Computed values

Q: What does DFT-HSE06 give for Zn/Si co-substituted wurtzite Al0.67Sc0.33N with cation-site fractions of 4.17% Zn and 4.17% Si (fully relaxed, single Al28Sc16Si2Zn2N48 SQS) (remark: the same calculation in r2SCAN+rVV10 missed its lab check)?
A: The optical permittivity perpendicular to c is 4.79 and the optical permittivity along c is 5.02.

Q: What does r²SCAN+rVV10 give for wurtzite AlN doped with Hf (6.25% of cation sites), charge-compensated by cation vacancies (2.08% of cation sites) ((0001)-oriented film at -1% biaxial strain, single Al44Hf3N48 special quasirandom structure) (remark: this method missed its lab check)?
A: The optical permittivity perpendicular to c is 4.38 and the optical permittivity along c is 4.59.

Q: What does DFT-r2SCAN give for Ga-doped wurtzite Al0.75Sc0.25N with Ga on 16.7% of cation sites ((0001)-oriented film at +1% biaxial strain, single Al28Sc12Ga8N48 special quasirandom structure) (remark: the same calculation in r2SCAN+rVV10 missed its lab check)?
A: The optical permittivity perpendicular to c is 4.98 and the optical permittivity along c is 5.19.

Q: What does DFT-r2SCAN give for Gd-doped wurtzite Al0.83Sc0.17N with Gd on 4.17% of cation sites (fully relaxed, single Al38Sc8Gd2N48 SQS) (remark: the same calculation in r2SCAN+rVV10 missed its lab check)?
A: The optical permittivity perpendicular to c is 4.76 and the optical permittivity along c is 4.91.